Calculated properties

[PET-MAD corrected by r²SCAN, by classical dynamics] NaCoTiO4 (space group P21/m), element: Na, temperature: 600, vacancies: 4 (remark: an upper limit): log10 Na self-diffusivity (or upper limit) in MD simulations with a DFT-corrected force field at T = 600 K and 4% Na-site vacancy concentration = -5.77 cm²/s, log₁₀ Na-ion conductivity (or upper bound) at 600 K with 4% Na vacancies from MD with a DFT-corrected potential = -0.69 S/cm